Calculated properties

monoclinic hafnium(IV) oxide (No. 14), N replacing O paired with the O vacancy (N_O–V_O) | DFT-r2SCAN | metastable transition level above valence band (+3/+2) 0.55 eV | metastable transition level above valence band (+2/+1) 0.42 eV